short-circuited TiN(111)/Hf0.5Zr0.5O2(001)/TiN(111) capacitor with a polar Pca2_1 film and Ti-terminated electrodes, 8 cation planes thick, ordered alloy, rock-salt TiN strained to fit the film, abrupt single-domain model, polarization counted from cubic fluorite, with Nb in place of all the outermost cations and 1/2 O added for each outermost cation at its top interface
functional: LDA on r²SCAN+rVV10 geometries
remark: not checked against measurements
ΔΦBn (mean of top and bottom interfaces, up minus down polarization): 0.12 eV
energy of the up-polarized state relative to the down-polarized state: -0.28 J/m2

amorphous In-Ga-Zn oxide (In:Ga:Zn = 2:1:3), In atom (bonded to 5 O at 2.09 to 2.17 Å), defect-free, quenched sample 7
functional: DFT-r2SCAN
remark: such values missed their lab check, which had only other elements; a learned potential made the glass
¹¹⁵In nuclear quadrupole coupling constant (C_Q): 251 MHz
quadrupole asymmetry parameter η: 0.57